DFT results

r2SCAN+rVV10 predicts that the (01-12) surface of Co2Zr25Br48 [R3m] has a specific surface energy of 0.43 J m-2.
LDA predicts that a SmPt2Ge(201) slab [Pnma] has a specific surface energy of 1.41 J m-2.